DFT-PBEsol gives Rb₂CsAt₃ (P3̄m1) an incompressibility of 10 GPa.
PET-OMat-S (machine-learned potential) predicts that AuGeSb (P2₁3) has an incompressibility of 71 GPa.